Simulation summary

Task: estimate the HSE03 result for rhombohedral LuAlO₃ (LuAP) (R3̄) (on the lattice of ScAlO3).
Answer: calculated smallest direct gap 6.588 eV

Experiment gives unstrained WS2 (P63/mmc) a smallest direct gap of 2.0 eV (300 K, A exciton transition energy, exciton binding not added).
Task: estimate the GFN1-xTB (tight binding) result for WS2 (P63/mmc) (-3% biaxial strain in the (0001) plane).
Answer: calculated smallest direct gap 2.527 eV

Task: estimate the GW (G₀W₀@PBE) result for trigonal SnSi₃C₄ (P3m1).
Answer: calculated smallest direct gap 3.375 eV

Measurements on CdTe (hexagonal, P63mc) find an optical gap of 1.41 eV (SILAR-grown polycrystalline film, 272 nm thick, grain size about 22 nm).
Task: estimate the HSEsol result for wurtzite cadmium telluride.
Answer: calculated smallest direct gap 1.296 eV

Q: What does GFN1-xTB (tight binding) give for rhombohedral GeSi₉ (R3m)?
A: The calculated smallest direct gap is 1.152 eV.

Q: What does LDA give for a sheet of BiSbI₆?
A: The calculated smallest direct gap is 2.410 eV.

Task: estimate the LDA result for monoclinic Zn₅S₃Se₂ (Cm) (+2% uniaxial strain along [001]).
Answer: calculated smallest direct gap 1.319 eV

Task: estimate the HSE06@PBE result for monoclinic AlGa₅As₆ (Cm) (+1.5% biaxial strain in the (001) plane) (remark: doubtful: a single step from semilocal orbitals may not be sound here).
Answer: calculated smallest direct gap 0.691 eV

Task: estimate the PBEsol result for ZrSnS2Se2 (P3m1) (-2% uniaxial strain along [1-100]).
Answer: calculated smallest direct gap 0.977 eV

Q: What does GW (G₀W₀@PBE) give for cubic perovskite yttrium orthoaluminate?
A: The calculated smallest direct gap is 5.253 eV.

Task: estimate the PBE result for rhombohedral Ag₆SiMoO₈ (R3) (+2.25% biaxial strain in the (10-10) plane).
Answer: calculated smallest direct gap 0.816 eV

Task: estimate the HSE06 result for cubic perovskite cesium magnesium fluoride.
Answer: calculated smallest direct gap 8.976 eV

Q: What does PBE give for tetragonal PbTiSr₂O₆ (P4/mmm)?
A: The calculated smallest direct gap is 0.775 eV.

In experiments on Y2O3 (Ia-3), the band gap is 5.5 eV.
Q: What does r2SCAN+rVV10 give for cubic yttrium oxide (Ia3̄)?
A: The calculated smallest direct gap is 4.555 eV.

Task: estimate the PBEsol result for tetragonal ZnMgNa₂As₂ (P4̄m2) (-2% biaxial strain in the (001) plane).
Answer: calculated smallest direct gap 0.538 eV

Task: estimate the HSEsol result for monoclinic TiSiC₂ (Pm).
Answer: calculated smallest direct gap 2.008 eV